Q: What does r²SCAN give for Al1 Ba1 Nb1 O6 Sr1 (F-43m)?
A: The theoretical band gap is 3.48 eV.

Q: What does r2SCAN+rVV10 give for Ga1 Sb1 Si2 (Pmn2_1)?
A: The atomic volume is 23.9 Å³/atom.